First-principles data

compound; space group; method; remark; energy of formation [eV per atom]
Co6 Hf1 Sn1; P4/mmm, no. 123; mBEEF; doubtful; -0.1